Simulation summary

Sc4Te5S [P-1] by HSE06 hybrid DFT → computed VBM–CBM gap 0.4 eV
Zr2SSeTe2 [P3m1], (0001)-plane biaxial strain: -2% by rVV10 → frequency of the lowest Γ-point optical mode (negative values denote imaginary frequencies) 23.69 cm⁻¹
Hg4Se3Te [R3m], (11-20) in-plane biaxial strain of +2.4%, no out-of-plane cell relaxation by r2SCAN meta-GGA → mean nearest-neighbour distance 2.735 Å, shortest Te nearest-neighbour distance 2.833 Å, distance from tellurium to the furthest atom in its first coordination sphere 2.894 Å
In2GaN3 [P3m1] by HSE06 hybrid DFT → volume per atom 14 A^3/atom